Simulation summary

Q: What does r2SCAN+rVV10, harmonic give for GaAl₂Sb₃ (gallium aluminum antimonide) (No. 9)?
A: The root-mean-square displacement of Sb along one axis at 298 K by r2SCAN with dispersion forces is 0.097 Å.

Q: What does r2SCAN+rVV10, harmonic give for Sc₂Hf₃GaSb₃ (scandium hafnium gallium antimonide) (No. 193) (element: Sb)?
A: The root-mean-square displacement of Sb along one axis at 298 K by r2SCAN with dispersion forces is 0.071 Å.